Computed values

Formula	Space group	Functional	Result
Bi<sub>2</sub>GeO<sub>5</sub>	Cmc2<sub>1</sub>	Boltzmann equation in r²SCAN	ratio of coherence conductivity κ<sub>c</sub> to total lattice thermal conductivity κ<sub>L</sub> at 300 K (BTE with the r2SCAN functional) 26.46 %; highest-to-lowest directional ratio of lattice thermal conductivity κ<sub>l</sub> at 300 K obtained by solving the BTE with r2SCAN force constants 1.77; lattice thermal conductivity along the least conductive direction at 300 K (r2SCAN) 1.07 W/m-K; average phonon broadening relative to mode frequency at 300 K from the BTE with the r2SCAN functional 4.68 %; mean κ<sub>lat</sub> at T = 300 K obtained by solving the phonon Boltzmann equation with r2SCAN force constants 1.47 W/m-K
BaY<sub>2</sub>Se<sub>4</sub>	Pnma	Boltzmann equation in r²SCAN	ratio of coherence conductivity κ<sub>c</sub> to total lattice thermal conductivity κ<sub>L</sub> at 300 K (BTE with the r2SCAN functional) 9.00 %; highest-to-lowest directional ratio of lattice thermal conductivity κ<sub>l</sub> at 300 K obtained by solving the BTE with r2SCAN force constants 2.18; lowest principal lattice thermal conductivity at 300 K from the phonon Boltzmann equation with r2SCAN force constants 1.69 W/m-K; average phonon broadening relative to mode frequency at 300 K from the BTE with the r2SCAN functional 1.20 %; Tr(κ<sub>L</sub>)/3 (r2SCAN, T = 300 K) 2.38 W/m-K